DFT results

Calculations on a C atom (bonded to 3 H and N; one of 2 alike) of intact adsorbed SiMe3(NMe2) on HfO2(-111) (monoclinic, fluorinated, F coverage 18.3 nm⁻²) (coverage 0.76 per nm²) with PBEsol ΔSCF on r2SCAN+rVV10 geometries (remark: not checked against measurements; the surface is metastable, as it has a lower form; a bond of the surface opens) yield a core-level C 1s binding-energy shift (relative to C bonded to 3 H and N in gaseous SiMe3(NMe2)) of 1.43 eV.

Calculations on the recoil ejection of H3O from the surface of α-quartz SiO2(0001) with 9.7 geminal silanols per nm², then modified (added HCl: 4.2 per nm²) (kick along the outward normal to the group H3O as a whole, which has no covalent bonds to the surface and whose O is outermost, 1.44 nm² cell at 0 K) with r2SCAN yield a mean O-H bond length within the group (before the kick) of 1.02 Å, a H-Cl distance at its nearest contact with the surface (before the kick) of 1.9 Å, a total Bader charge of the group (before the kick) of 0.70 e and a Bader charge of the kicked O (before the kick) of -1.36 e.

Calculations on S_ad on NiSi(111) (mixed Ni/Si termination) (axes b < a < c, 1.3 S atoms/nm², most stable site) with rev-vdW-DF2 yield a height of S above the clean surface's top atoms of 1.06 Å, a distance from S to the nearest Si of 2.21 Å, a distance from S to the nearest Ni of 2.51 Å and a Bader charge of S of -1.05 e.

With LDA, we obtain for perovskite-type BaZrO3 ((110) film at -2% biaxial strain, space group Imma, pseudocubic axes a ≤ b, single domain at 0 K and fixed strain) (remark: not checked against measurements) a permittivity between fields of ±1 MV/cm (normal to the film) of 41.9, a polarization induced by 1 MV/cm (normal to the film) of 3.62 μC/cm² and an energy density stored at 1 MV/cm (normal to the film) of 1.82 J/cm³.

Calculations on cyclo[CH(SiCl3)CHCHCHCH](ads) on NbSi2(10-12), Si-terminated with optB88-vdW//rev-vdW-DF2 (remark: the same calculation in rev-vdW-DF2 missed its lab check on binding energies) yield a harmonic free energy of adsorption at 10 Pa (200 °C) of 0.13 eV, a harmonic free energy of adsorption at 10 Pa (300 °C) of 0.44 eV and a harmonic free energy of adsorption at 10 Pa (400 °C) of 0.74 eV.

With r2SCAN+rVV10 on rescaled rev-vdW-DF2 geometries, we obtain for H migration (outward) at IrSi(011) (Si termination) (axes b < a < c, 1.3 H atoms/nm², from its most stable site 2.15 to 4.3 Å deep to that up to 2.15 Å deep) (remark: not checked against measurements; a whole plane shifted sideways, so it may depend on the slab's size) an overall barrier (without zero-point energy) of 0.35 eV.

With r2SCAN, we obtain for an In atom (neighbours O at 2.13, 2.14, 2.15, 2.27 and 2.28 Å; H at 1.90 Å; nearest metal Ga at 3.12 Å; 1.9 Å from the defect) at interstitial H (charge -1; as H on metal; nearest metals In at 1.9 Å, Zn at 1.9 Å, Zn at 2.5 Å, In at 3.2 Å and In at 3.3 Å) in a-InGaZnO4 cooled at a rate of 3 × 10¹² K/s (remark: not checked against measurements; a learned potential made the glass; usually not the lowest form at this charge; includes a lasting rearrangement of the glass; without the cell's charged background, about 0.2 eV higher per unit of positive charge; with the core hole its sign may differ) an initial-state In 1s binding-energy shift (relative to its element's mean in the defect-free film) of -0.18 eV and an initial-state In 1s binding-energy shift (relative to the same atom without the defect) of 0.26 eV.

Calculations on the polar dissociation of an isolated NbF5(AsH3) molecule to NbF5⁻ and AsH3⁺ by electron impact with PBE0-D3(BJ)//ωB97X-D3(BJ) (remark: not checked against measurements) yield a thermochemical threshold energy at 0 K of 8.26 eV.

Calculations on a surface O atom (bonded to H and Al, and to In of the adsorbate; level with the adsorbate-free surface's top heavy atom) beside intact adsorbed InMe3 on amorphous Al2O3 with 7.2 OH groups/nm² (coverage 0.90 per nm²) with PBEsol ΔSCF on r2SCAN+rVV10 geometries (remark: its lab check passed, but had no case like this; one small patch, and a learned potential made the glass; the surface is metastable, as it has a lower form; at best metastable, as a reacted form is lower; a bond of the surface opens) yield a core-level O 1s binding energy (from the vacuum level of the adsorbate-free surface, calibrated to one measured line) of 536.86 eV and a core-level O 1s binding-energy shift (relative to the substrate's own line) of 0.82 eV.

With r2SCAN, we obtain for an O atom (bonded to 3 In; 3.14 Å from the defect) at interstitial H (charge -1; as a hydroxyl; nearest metals In at 2.7 Å, In at 2.9 Å, In at 2.9 Å, In at 3.0 Å and In at 3.2 Å) in In2O3 (amorphous) (remark: not checked against measurements; a learned potential made the glass; the structure isn't a minimum in HSE06; it may ionize in a larger cell; metals trap two of the electrons, and in HSE06 such forms are almost never as stable as charge +1; includes a lasting rearrangement of the glass; without the cell's charged background, about 0.2 eV higher per unit of positive charge; with the core hole its sign may differ) an initial-state O 1s binding-energy shift (relative to its element's mean in the defect-free film) of -0.12 eV and an initial-state O 1s binding-energy shift (relative to the same atom without the defect) of 0.03 eV.

With r2SCAN+rVV10, we obtain for the reaction aniline → C6H7N(H)* (in which the surface's O-H bond parts, with what it took from the surface in brackets) on model native oxide of W: a-WO3, 4.1 OH nm⁻² (1.46 nm² cell) (remark: one patch of a glass that a learned potential made) a length of the new N-H bond in the product of 1.06 Å.

Calculations on 2H-stacked WSe2 (P63/mmc) in which niobium substitutes for 4.17% of the tungsten atoms (impurity density 6.7×10²⁰ cm⁻³) (bulk layered crystal, periodic array of neutral dopants, at the undoped r2SCAN+rVV10 lattice, site symmetry -6m2) with r2SCAN+rVV10 (remark: not checked against measurements) yield a mean nearest-neighbor distance of Nb of 2.569 Å, a displacement of Nb from the lattice site of 0.00 Å and a mean nearest-neighbor distance of the replaced atom in the undoped host of 2.533 Å.